At the r²SCAN level, the Σ25 (710)[001] symmetric tilt grain boundary in β-Sn (remark: not checked against measurements; r2SCAN puts another bulk phase lower; may depend on the cell's size; the boundary is a wide layer) shows a work of separation (W_sep) of 0.66 J/m2. At the PBEsol level, the Σ7 (0001) twist grain boundary in hcp Ti (remark: not checked against measurements) shows a work of separation (W_sep) of 3.99 J/m2.